First-principles data

F<sub>2</sub> adsorbed on OH-terminated amorphous SiO<sub>2</sub> (4.1 OH nm⁻²), 0.69 intact molecules per nm²
functional: r2SCAN+rVV10
remark: one small patch, and a learned potential made the glass; the surface is metastable, as it has a lower form; at best metastable, as a reacted form is lower in r2SCAN+rVV10
shortest H-bond distance r(H···F), surface O-H donor: 1.87 Å
maximum change in F–F bond length upon adsorption: 0.121 Å

CsCl-type RuAl Σ5(210)[001] STGB decorated with B interstitials, 0.84 solutes per nm² of boundary
functional: r2SCAN
min. B-Ru interatomic distance, d<sub>min</sub>: 2.03 Å
min. B-Al interatomic distance, d<sub>min</sub>: 2.28 Å
segregation-induced normal expansion of the grain boundary, relative to the undecorated boundary: 0.02 Å

V_Mo substitution paired with a neighbouring Te vacancy in unsupported monolayer 2H-MoTe<sub>2</sub>
functional: HSE06
remark: a charge is only barely stable
most positive stable charge state: 1 e
minimum stable charge state: -2 e

reaction Al(dmap)(CH3)* → Al(CH3)* + dmap* on Al-terminated θ-CuAl2(001), dmap: 1-dimethylamino-2-propoxide
functional: harmonic transition-state theory on rev-vdW-DF2
remark: this method missed its lab check on barriers; the surface itself rearranges
log10 of the forward rate coefficient in s⁻¹ at 200 °C: 3.6
log10 of the forward rate coefficient in s⁻¹ at 300 °C: 5.2
log10 of the forward rate coefficient in s⁻¹ at 400 °C: 6.3
log10(k<sub>rev</sub>/s⁻¹) at 300 °C, per site at unit coverages: 6.2

amorphous Al<sub>2</sub>O<sub>3</sub> surface with an OH density of 7.2 nm⁻², Mo(CO)6 adsorbed on a full inhibitor layer of bis(dimethylamino)dimethylsilane (bound by SiMe2(NMe2)2 + H* → SiC4H12N* + C2H7N; 1.8 per nm²), less one molecule per cell,, slab cell with a surface area of 1.11 nm²
functional: rev-vdW-DF2//r2SCAN+rVV10
remark: not checked against measurements; one patch of a glass that a learned potential made; the slab has a lower form
non-dissociative adsorption energy (negative if bound): -0.63 eV

XeF<sub>2</sub>/AlN(10-10) adsorption system with a bare substrate, coverage 1.08 per nm², reacted: split into Xe (on Al) and 2 × F (on Al), 2 Xe-F bonds opened
functional: r2SCAN+rVV10
shortest Xe-Al bond length between adsorbate and surface: 2.96 Å
shortest F-Al bond length between adsorbate and surface: 1.67 Å

gas-phase dissociation Ru(OMe) → Ru + OCH3
functional: PBE0-D3(BJ)//ωB97X-D3(BJ)
remark: not checked against measurements; an atom's spin-orbit lowering may be too small
D_0: 2.63 eV

elementary step Ru(CH<sub>2</sub>C(CH)CH<sub>2</sub>)(ads) → Ru(ads) + CH<sub>2</sub>C(CH)CH<sub>2</sub>(ads) on the Ru(0001) surface
functional: rev-vdW-DF2
remark: this method puts whole depositions too far uphill
reaction energy relative to isolated adsorbed species, without coadsorbate interactions: 0.27 eV